With OFR2, we obtain for Bi substituting for Sn (Bi_{Sn}) in A15 SnMo3 (space group Pm-3n, #223) (substituted fraction x = 1/8) a density of states N(E) averaged over approximately EF ± 0.4 eV of 0.596 states/eV per atom.

Calculations on a neutral missing Al atom (v_{Al}) in BiAl2Pd9 (space group P4/mmm, #123) (supercell of 48 atoms) with r2SCAN meta-GGA yield a density of states N(E) averaged over approximately EF ± 0.4 eV of 0.572 states/eV per atom.

With HSE12, we obtain for Pt2GeBi (space group Pbcm) a density of states N(E) averaged over approximately EF ± 0.4 eV of 0.345 states/eV per atom.

Calculations on Fe substituting for vanadium (Fe_{V}) (site 3 of 3) in RhV3Ta4 (space group P4/mmm, #123) (substituted fraction x = 1/12) with HSE06 hybrid DFT yield a density of states N(E) averaged over approximately EF ± 0.4 eV of 0.727 states/eV per atom.

With DFT (PBEsol), we obtain for Sb substituting for Sn (Sb_{Sn}) (4-fold site) in Sn2Ir2Mg (space group P2/c, #13) (substituted fraction x = 1/12) a density of states N(E) averaged over approximately EF ± 0.4 eV of 0.417 states/eV per atom.

Calculations on In substituting for Al (4-fold site) in Sr2Pt4CuAl3 (space group P-4m2) (1 in 12) with DFT (PBEsol) yield a density of states N(E) averaged over approximately EF ± 0.4 eV of 0.448 states/eV per atom.

With DFT-LDA, we obtain for GaRhLi2 (space group F-43m, #216) a density of states N(E) averaged over approximately EF ± 0.4 eV of 0.302 states/eV per atom.

With r2SCAN+SOC, we obtain for Mo2VTiN4 (space group P-6m2, #187) a density of states N(E) averaged over approximately EF ± 0.4 eV of 0.389 states/eV per atom.

Calculations on Ir11PdTa4 (space group Amm2, #38) (dopants close together) with r2SCAN+SOC yield a density of states N(E) averaged over approximately EF ± 0.4 eV of 0.382 states/eV per atom.

Calculations on Au substituting for Hf (8-fold site) in Hf5Si3 (space group P63/mcm) (1 in 20) with HSE06 hybrid DFT yield a density of states N(E) averaged over approximately EF ± 0.4 eV of 0.392 states/eV per atom.

With HSE06 hybrid DFT, we obtain for Ge3Pb5 (space group Fmm2, #42) a density of states N(E) averaged over approximately EF ± 0.4 eV of 0.200 states/eV per atom.

Calculations on AlWO4 (space group Cmmm, #65) with HSE06 hybrid DFT yield a density of states N(E) averaged over approximately EF ± 0.4 eV of 0.064 states/eV per atom.

With DFT (PBEsol), we obtain for Al3Cu2Ni2 (space group R3m, #160) a density of states N(E) averaged over approximately EF ± 0.4 eV of 0.561 states/eV per atom.

With HSE12s, we obtain for a neutral missing Ru atom (v_{Ru}) (5-fold site) in Ru2LaSb2 (space group P4/nmm, #129) (supercell of 30 atoms) a density of states N(E) averaged over approximately EF ± 0.4 eV of 0.454 states/eV per atom.

Calculations on Pt2MnTa (space group P4/mmm, #123) with DFT (PBEsol) yield a density of states N(E) averaged over approximately EF ± 0.4 eV of 0.464 states/eV per atom, a spin polarisation near the Fermi level of -41.93 % and a maximum local spin moment of 2.389 μ_B.

With HSE06 hybrid DFT, we obtain for S substituting for O (S_{O}) (site 2 of 8) in AlW3O8 (space group P-1, #2) (substituted fraction x = 1/32) (remark: doubtful: the cell isn't fully relaxed) a density of states N(E) averaged over approximately EF ± 0.4 eV of 0.174 states/eV per atom.

With r2SCAN meta-GGA, we obtain for a neutral missing Sn atom (v_{Sn}) in Sn2AuPd9 (space group P4/mmm, #123) (supercell of 24 atoms) a density of states N(E) averaged over approximately EF ± 0.4 eV of 0.867 states/eV per atom.

Calculations on As substituting for Se (next to 3 Zr) in Hf2ZrSe2Te4 (space group P3m1) (1 in 8) with HSE06+D3(BJ) yield a density of states N(E) averaged over approximately EF ± 0.4 eV of 0.127 states/eV per atom.

Calculations on a neutral missing As atom (v_{As}) in BiAs3 (space group R-3m, #166) (supercell of 32 atoms) with DFT (PBEsol) yield a density of states N(E) averaged over approximately EF ± 0.4 eV of 0.261 states/eV per atom.

With HSE06 hybrid DFT, we obtain for Ga3Cu2Sc3 (space group Cmcm, #63) a density of states N(E) averaged over approximately EF ± 0.4 eV of 0.414 states/eV per atom.

With TM, we obtain for a neutral missing Al atom (v_{Al}) (site 4 of 6) in Al11Re4 (space group P-1, #2) (supercell of 30 atoms) a density of states N(E) averaged over approximately EF ± 0.4 eV of 0.389 states/eV per atom.

With r2SCAN meta-GGA, we obtain for F substituting for O (F_{O}) in BiLa3O (space group R-3m, #166) (substituted fraction x = 1/7) a density of states N(E) averaged over approximately EF ± 0.4 eV of 1.052 states/eV per atom.

Calculations on CuCa4 (space group P-421c, #114) with HISS yield a density of states N(E) averaged over approximately EF ± 0.4 eV of 0.732 states/eV per atom, an elastic constant C11 of 45.59 GPa, an elastic constant C12 of 9.58 GPa, an elastic constant C13 of 9.90 GPa, an elastic constant C33 of 34.09 GPa and an elastic constant C44 of 0.15 GPa.

Calculations on a neutral Pt-on-Mg antisite defect (Pt_{Mg}) in Ga3Pt4MgSr2 (space group P-4m2, #115) (supercell of 40 atoms) with HSE06 hybrid DFT yield a density of states N(E) averaged over approximately EF ± 0.4 eV of 0.359 states/eV per atom.